First-principles data

Compound & Case & Functional & Remark & F-Ge ICOHP (avg.), added F attached to 1 Ge [eV] & ICOBI bond index of the F–Ge bonds, averaged over added F with Ge coordination number 1 \\
\hline
rutile-type GeO$_{2}$(110) slab with 1.9 HF per nm² adsorbed on its originally bare surface & 1.07 nm² surface cell & r2SCAN+rVV10 & from a provisional projection; sensitive to the slab's thickness & -6.92 & 0.58 \\